TlCu4S3 (P4/mmm, No. 123), at the r2SCAN equilibrium geometry
functional: PBEsol
product ρλ of resistivity and mean free path (constant mean free path, along a): 21.3 ×10⁻¹⁶ Ω m²
product ρλ of resistivity and mean free path (constant mean free path, along c): 70.7 ×10⁻¹⁶ Ω m²
product ρλ of resistivity and mean free path (constant mean free path, from the conductivity's mean over directions): 27.8 ×10⁻¹⁶ Ω m²

MoPt2Si3 (Pmc21, No. 26), geometry optimized at the r²SCAN level, axis convention a < c < b
functional: PBEsol
product ρλ of resistivity and mean free path (constant mean free path, along a): 20.4 ×10⁻¹⁶ Ω m²
product ρλ of resistivity and mean free path (constant mean free path, along b): 53.2 ×10⁻¹⁶ Ω m²
product ρλ of resistivity and mean free path (constant mean free path, along c): 18.9 ×10⁻¹⁶ Ω m²
product ρλ of resistivity and mean free path (constant mean free path, from the conductivity's mean over directions): 24.8 ×10⁻¹⁶ Ω m²

Hf2CoP (P21/m, No. 11), r2SCAN cell and atomic positions, with c > a > b
functional: LAK
product ρλ of resistivity and mean free path (constant mean free path, from the conductivity's mean over directions): 15.3 ×10⁻¹⁶ Ω m²

YWC2 (Pnma, No. 62), r2SCAN cell and atomic positions, with c > a > b
functional: LAK
product ρλ of resistivity and mean free path (constant mean free path, along a): 35.6 ×10⁻¹⁶ Ω m²
product ρλ of resistivity and mean free path (constant mean free path, along b): 17.1 ×10⁻¹⁶ Ω m²
product ρλ of resistivity and mean free path (constant mean free path, along c): 20.0 ×10⁻¹⁶ Ω m²
product ρλ of resistivity and mean free path (constant mean free path, from the conductivity's mean over directions): 22.0 ×10⁻¹⁶ Ω m²